DFT results

r2SCAN+rVV10 gives monoclinic HfO2, space group P21/c, doped with barium (6.25% of cation sites) and containing 3.12% compensating oxygen vacancies (relaxed lattice parameters and positions (zero stress), one Hf30Ba2O62 SQS, no configurational averaging) a Born effective charge Z* of Ba (average) of 2.85 e, a Born effective charge Z* of Hf (average) of 5.10 e and a Born effective charge Z* of O (average) of -2.56 e. r²SCAN gives an O atom (bonded to 1 Ga and 3 Zn; 2.95 Å from the defect) at an O vacancy holding one H (charge +1; as H on metal; the missing O was bonded to 4 Zn; nearest metals Zn at 2.0 Å, Zn at 2.0 Å, Zn at 2.0 Å, Zn at 3.0 Å and Zn at 3.4 Å) in amorphous In-Ga-Zn oxide (In:Ga:Zn = 1:1:4) (remark: not checked against measurements; a learned potential made the glass; without the cell's charged background, about 0.2 eV higher per unit of positive charge; with the core hole its sign may differ) an initial-state chemical shift of the O 1s binding energy from its mean in the defect-free film of 0.42 eV and an initial-state oxygen 1s core-electron binding energy minus that of the same atom without the defect of -0.30 eV. r²SCAN predicts that InMgY (space group P-62m, No. 189) (cell and coordinates from the r²SCAN meta-GGA) has a ballistic-limit conductance per cross-sectional area, current crossing the (0001) plane of 0.124 ×10¹⁵ S/m², a ballistic-limit conductance per cross-sectional area, current crossing the (10-10) plane of 0.0634 ×10¹⁵ S/m², a ballistic-limit conductance per cross-sectional area, current crossing the (11-20) plane of 0.0618 ×10¹⁵ S/m² and a ballistic-limit conductance per cross-sectional area, current crossing the (10-11) plane of 0.109 ×10¹⁵ S/m². PBEsol (partly with r2SCAN force constants) + T-matrix and Boltzmann transport gives an O-on-C substitution (O(C)) in 3C-silicon carbide (defect charge +2, carrier-phonon scattering not included) (remark: the same calculation in r2SCAN missed its lab check on dopants that give free carriers; the defect's scattering is probably a little low; may not be converged in the phonon mesh) a lattice heat conductivity for 1 × 10¹⁷ defects per cubic centimetre at 300 K of 482 W/m·K, a phonon heat conductivity for 1 × 10¹⁸ defects per cubic centimetre at 300 K of 476 W/m·K, a 300 K lattice thermal conductivity at a defect density of 1E19 cm-3 of 430 W/m·K, a lattice thermal conductivity κL (300 K, 1e20 defects/cm³) of 280 W/m·K and a κ_lat(300 K) at a defect concentration of 1×10²¹ cm⁻³ of 134 W/m·K. r2SCAN + one-dimensional multiphonon theory with HSE06 coupling predicts that interstitial Hf in monoclinic HfO2 (space group P21/c) (net spin 1 μB at charge +3 and 0 μB at charge +2) (remark: other routes probably dominate; such values missed their lab check badly, and real capture can be far faster) has an electron capture cross section by direct multiphonon emission at 300 K for the defect in charge state +3 of 3.5e-15 cm². PBEsol on HSE06 geometries predicts that interstitial F next to interstitial F in alpha-quartz SiO2 (space group P3221) (charge -1, spin 1/2, about C1 symmetry, nucleus: Si with 4 O at 1.60 to 1.66 Å, 1.66 Å from the atom with the most spin) (remark: this charge is never the stable one; HSE06, which gave the structure, may spread the hole too far) has a net unpaired spin inside the atomic Voronoi polyhedron of 0.002 electrons. ωB97X-D3(BJ) gives the gas-phase conversion of NbCl5 to Nb(CH3O)Cl4 via protonolysis by CH3OH with release of HCl a Nb-O distance (new bond, first product) of 1.83 Å, a Nb–O Mayer bond order in the first product (new bond) of 1.13, a partial atomic charge (Hirshfeld) on Nb in product 1 of 0.78 e, a r(H–Cl) for the bond formed in the second product of 1.28 Å and a MBO of the newly formed H–Cl bond in product 2 of 0.99. ωB97M(2)//PBE0-D3(BJ) gives the gas-phase reaction Ti(OMe)4(NH3) → Ti(OMe)4 + NH3 (remark: not checked against measurements) a bond dissociation energy at 298 K (as an enthalpy) of 44.0 kJ mol⁻¹. LAK on r2SCAN geometries gives an O atom (bonded to 3 In at 2.11 to 2.15 Å) in amorphous indium gallium zinc oxide with an atomic ratio of In:Ga:Zn = 3:1:2 (non-defective cell, melt-quench realization 5) (remark: such values missed their lab check; a learned potential made the glass) a nuclear quadrupole coupling constant C_Q of ¹⁷O of 4.43 MHz. r²SCAN gives the 24 Zn atoms in low-density amorphous InGaZnO4 (5.53 g/cm³) (non-defective cell, melt-quench realization 1) (remark: not checked against measurements; a learned potential made the glass) a standard deviation of the initial-state Zn 1s core-level shift across atoms of 0.25 eV, an initial-state min(EB) − ⟨EB⟩ for Zn 1s of -0.46 eV and a maximum initial-state Zn 1s CLS (site BE minus the atoms' mean BE) of 0.42 eV. r2SCAN+rVV10 predicts that a 5-atom Ti cluster on Ru(0001) (lowest heaped or upright form) has a minimum Ti–Ti distance within the cluster of 2.65 Å, a shortest bond length to surface Ru of 2.30 Å, a sum of the Bader charges of the cluster atoms of 3.68 e, a ms of the cluster (Hirshfeld, net) of 3.0 μB and a cluster/support interaction energy with the isolated cluster kept at its adsorbed geometry (positive for attraction) of 18.07 eV. rev-vdW-DF2//r2SCAN+rVV10 predicts that the reaction S(g) → S(surface) on bare Mo(100) following sulfur adsorption, 2.5 × 10¹⁴ cm⁻² S added (lateral cell area of 0.79 nm²) (remark: r2SCAN+rVV10 missed its lab check; r2SCAN+rVV10's magnetism here may be an artefact) has a mean energy change of the reaction on going from zero to this coverage of -6.82 eV. HSE06 on r2SCAN geometries gives a Zn atom (bonded to 3 O; 3.77 Å from the defect) at interstitial H (charge +1; as a hydroxyl; nearest metals Ga at 2.4 Å, In at 2.7 Å, In at 2.7 Å, Ga at 2.9 Å and Ga at 3.1 Å) in amorphous indium gallium zinc oxide with an atomic ratio of In:Ga:Zn = 4:1:1 (remark: such values missed their lab check; a learned potential made the glass) an electric quadrupole interaction constant C_Q(⁶⁷Zn) of 55.0 MHz. r2SCAN+rVV10 gives the reaction O-H* + Si3H8 → O-SiH(SiH3)2* + H2 on amorphous Al2O3 film surface with an areal OH density of 7.2/nm² (lateral cell area: 1.11 nm²) (remark: this method missed its lab check on barriers; a higher saddle may lie on the way; includes a surface proton's move; one patch of a glass that a learned potential made; other bonds change too; the slab has a lower form) an ETS − EIS, with the adsorbed state as initial state (IS) of 0.94 eV. HSE06 gives an O vacancy near the interface of amorphous HfO2 on amorphous InGaZnO4 (2.0 Å into the amorphous InGaZnO4 from interface 2, at a site bonded to 2 Ga + 1 In + 1 Zn, Fermi level at the VBM of amorphous InGaZnO4, against O2 molecules) (remark: one site in one model; not checked against measurements) a formation energy for a defect charge of 0 of 4.13 eV. r2SCAN+rVV10 predicts that monoclinic (P21/c) Hf0.5Zr0.5O2 with Sc on 6.25% of the cation sites and compensating vacancies on 1.56% of the O sites (clamped to the polar phase's (001) plane at -2% biaxial strain, in its own lowest orientation, one quasi-random Hf15Zr15Sc2O63 cell) has a monoclinic angle β of 98.0 degrees, a volume per cation of 33.63 Å3 and an average biaxial film stress σf (compressive negative) of -9.7 GPa. rev-vdW-DF2//r2SCAN+rVV10 gives the etch step (*Si)SiH3 + H(g) → *Si• + SiH4(g) (H• breaking the last Si-Si back bond; once the site has reacted with 2 H2) on Si(111) with one H on each top Si atom (lateral cell area of 1.15 nm²) (remark: not checked against measurements) a ΔE_rxn (separated reactants → separated products) of -1.81 eV. vdW-DF2 predicts that atomic F adsorbed on Ir(111), with a quarter layer of O in fcc hollows (2×2) (0.98/nm² coverage) has a closest bonding distance of adsorbate F to surface Ir of 2.00 Å. HSE06 on r2SCAN geometries predicts that a Ga atom (neighbours O at 1.86, 1.86, 1.97 and 2.01 Å; nearest metal Ga at 2.66 Å; 1.8 Å from the defect) at an O vacancy holding one H (charge 0; as H on metal; the missing O was bonded to 3 Ga; nearest metals Ga at 1.2 Å, Ga at 1.8 Å, Ga at 2.5 Å, Ga at 3.1 Å and Ga at 3.2 Å) in amorphous-phase Ga2O3 (remark: not checked against measurements; a learned potential made the glass; this method's Ga and In couplings were 30 to 70% too small in two measured radicals; the isotropic part lacks core polarization; this form is never the stable one in HSE06) has an isotropic component of the ⁶⁹Ga hyperfine coupling tensor of 411 MHz, a ⁶⁹Ga hyperfine tensor eigenvalue closest to zero of 378 MHz, an intermediate-magnitude principal value of the ⁶⁹Ga hyperfine tensor of 384 MHz and a largest-magnitude ⁶⁹Ga A-tensor principal component of 472 MHz. PBEsol + transition-state theory with r2SCAN vibrations gives the Si adatom on Si-terminated MnP-type NiSi(101) (top atoms shifted to the lowest form found in the cut's own cell) (remark: the same calculation in r2SCAN missed its lab check on pure metals' adatoms; a lower path may exist; this form of the face wouldn't be stable in equilibrium) a log10[Dd (cm²/s)] across [010] at T = 300 °C of -9.9. r²SCAN predicts that interstitial H (charge -1; with two electrons trapped on metals) in amorphous indium gallium zinc oxide with an atomic ratio of In:Ga:Zn = 4:2:3 (remark: not checked against measurements; a learned potential made the glass; without the cell's charged background, about 0.2 eV higher per unit of positive charge; with the core hole its sign may differ; most sites may ionize in a larger cell; some sites include a lasting rearrangement of the glass; most sites are probably less stable than at charge +1) has an initial-state O 1s binding energy shift (averaged over non-hydroxyl O within 4 Å of the defect, relative to the same atoms in the defect-free structure, mean of 23 sites) of -0.08 eV, an initial-state O 1s BE shift (avg. over non-OH O within 4 Å of the defect vs. same atoms without it, min. of 23 sites) of -0.22 eV and an initial-state O 1s core-level shift (CLS) in binding energy, averaged over non-OH O within a 4 Å radius of the defect versus the same atoms in the pristine host, highest among 23 defect sites of 0.13 eV. r²SCAN predicts that GaN (P63mc) with Zn on 2.08% of the Ga sites (9.2×10²⁰ cm⁻³) (periodic array of neutral dopants, at the undoped r2SCAN lattice, no spin-orbit coupling) (remark: not checked against measurements) has an Ω_cell × rms hole–dopant matrix element Mkk′ for k and k′ 0.61 Å⁻¹ apart at 0.17 eV from the band edge of 57 eV Å³. ωB97M-V//ωB97X-D3(BJ) gives gaseous PdOBr (name: bromooxopalladium) (remark: spin-contaminated) a proportion of Br 4p character in the vertically ionised molecular orbital of 92 %, a proportion of Pd 4d character in the vertically ionised molecular orbital of 6 % and an RMS radius of the orbital vacated by vertical ionization of 1.4 Å. harmonic transition-state theory on optB88-vdW//rev-vdW-DF2 predicts that Si2H6(ads) → SiH3SiH2(ads) + H(ads) on TiSi2(111) (C54 phase, Si termination, Cl precoverage 10.3 nm⁻²) (simulation cell of 1.36 nm² in the surface plane) (remark: the same calculation in rev-vdW-DF2 missed its lab check on clean surfaces' barriers; the surface itself rearranges; the layer rearranges into a lower form than its reference; an adsorbed state may be short-lived; the layer rearranges into a higher form than its reference, and a lower one may exist; the layer has a lower arrangement that the search missed; the barrier may be too high, as the path starts above the reactants' lowest state; counts from the reactant's rearranged layer; the top may be too high, as its layer is in a higher form than the reactant's; may include a further rebuilding of the surface) has a base-10 logarithm of the per-site reverse rate constant in s⁻¹ at 300 °C and unit coverages of -3.4.